Calculated properties

a mean-field microkinetic model on RPBE//rev-vdW-DF2 (worse than guessing on published processes) predicts that the thermal Ir ALD process (precursor: 1-ethylcyclopentadienyl-1,3-cyclohexadieneiridium(I), reactant: CH3OH, substrate: Ir(211)) (doses: 10 Pa for 2 s then 100 Pa for 10 s, with 5 s purges, chd: 1,3-cyclohexadiene) (remark: this model missed its lab check; every site acts as a step edge in the model; the precursor already loosens a ligand as it lands; the model has no sink for the precursor's carbon, so any that stays limits growth; no growth of Ir, with solid C favoured; that may be false, as this functional puts deposition too far uphill) has a net Ir gain per ALD cycle at a substrate temperature of 100 °C of 0.046 atoms/nm².